Task: estimate the B3LYP-D4/C-PCM with 12 explicit outer waters result for [Cr(C2H5O7P2)(H2O)4](aq) (octahedral, quartet, ligand bound by 2 phosphoryl O, protonated at alcohol O and phosphoryl O; ligand, in any protonation state: 1-hydroxyethane-1,1-diphosphonate).
Answer: mean bond length from Cr to the ligand's phosphoryl O 1.944 Å, mean bond length from Cr to water 2.029 Å, number of hydrogen bonds donated to the outer waters 7 and number of hydrogen bonds accepted from the outer waters 8